First-principles data

| compound | symmetry | functional | remark | formation energy per atom [eV/atom] | experiment |
|---|---|---|---|---|---|
| Na2MnSnSe4 | I-4 | r²SCAN | doubtful: it includes the strain energy of another functional's geometry | -0.93 | - |
| intermetallic ScIr<sub>2</sub>Ga<sub>4</sub> | R-3m, rhombohedral | r²SCAN | - | -0.68 | - |
| Ni5GaP | P4/mmm | optB88-vdW | - | -0.42 | - |
| PdB (palladium boride) | I4<sub>1</sub>/amd, tetragonal | MACE-MPA-0 (machine-learned potential) | - | 0.00 | - |
| ordered FeSn<sub>0.8</sub>Si<sub>0.2</sub> | P4/mmm, tetragonal | HSE | doubtful: it includes the strain energy of another functional's geometry | 0.60 | - |
| Ag2HgSnSe3Te | Cm | DFT-LDA | - | -0.12 | - |
| Hf<sub>2</sub>TiS<sub>4</sub>Se<sub>2</sub> | P3m1, trigonal | r2SCAN+D3(BJ) | - | -1.65 | - |
| ordered NbVSi<sub>2</sub>As<sub>1.5</sub>P<sub>0.5</sub> | I4mm, tetragonal | MS1 | - | -0.47 | - |
| Ir2PtNi | P4/mmm | GGA-PBEsol | - | 0.08 | - |
| Pb<sub>2</sub>Ca<sub>2</sub>Sb<sub>2</sub>Se | I4/mmm, tetragonal | WC | - | -0.59 | - |
| ordered Cd<sub>0.25</sub>Hg<sub>0.25</sub>Zn<sub>0.5</sub>S | I-42m, tetragonal | HSE | - | -0.69 | - |
| Ag7Ni2 | I4/mmm | GGA-PBEsol | - | 0.12 | - |
| intermetallic Ti<sub>4</sub>CoAu | P4/mmm, tetragonal | r²SCAN | - | -0.34 | - |
| Ag<sub>3</sub>TlGa<sub>2</sub>Se<sub>6</sub> (silver thallium gallium selenide) | C2/m, monoclinic | GGA-PBEsol | - | -0.24 | - |
| Zr<sub>4</sub>SnC<sub>2</sub>Se | P-6m2, hexagonal | mBEEF | doubtful: it includes the strain energy of another functional's geometry | -1.09 | - |
| intermetallic MgY<sub>3</sub>Al<sub>2</sub> | P4/mmm, tetragonal | r²SCAN | - | -0.37 | - |
| Ba2N6IBr | Pm | MS0 | doubtful: it includes the strain energy of another functional's geometry | -0.78 | - |
| CoFeAs (cobalt iron arsenide) | F-43m, cubic | rSCAN | doubtful: it includes the strain energy of another functional's geometry | 0.20 | - |
| Rb<sub>2</sub>TlAs (rubidium thallium arsenide) | Amm2, orthorhombic | RPA@r2SCAN | - | -0.36 | - |
| rhombohedral LaAlO<sub>3</sub> | - | r²SCAN | - | -3.69 | formation enthalpy = -3588 kJ/mol for La2Al2O6 (298 K) |
| HgAsP | C2 | BEEF-vdW | doubtful: it includes the strain energy of another functional's geometry | 0.22 | - |
| intermetallic AgCu<sub>2</sub>Sn<sub>4</sub> | C2/m, monoclinic | PET-OMAD-S (machine-learned potential) | - | -0.01 | - |
| intermetallic Ta<sub>2</sub>W<sub>6</sub>NbMo | Amm2, orthorhombic | HSE | doubtful: it includes the strain energy of another functional's geometry | -0.07 | - |
| CoGe (cobalt germanide) | F-43m, cubic | HSE | doubtful: it includes the strain energy of another functional's geometry | 0.89 | - |